compound  system  theory  remark  molecular ΔE$_{ads}$ (negative for binding) [eV]
TiN(100) (clean surface)  bis(ethylcyclopentadienyl)ruthenium adsorbed on a full inhibitor layer of benzenethiol (bound by PhSH → C6H5S* + ½ H2; 2.8 per nm²), slab cell with a surface area of 1.78 nm²  rev-vdW-DF2//r²SCAN+rVV10  not checked against measurements  -0.72
clean (110) facet of W  thiophene adsorbed, slab cell with a surface area of 1.13 nm²  RPBE//r²SCAN+rVV10  not checked against measurements  -1.32